Computed values

Compound  Space group  Method  Lowest ω_opt(Γ) (< 0 if imaginary) [cm^-1]
Na2O  P4_2/mnm, No. 136  LDA  55.42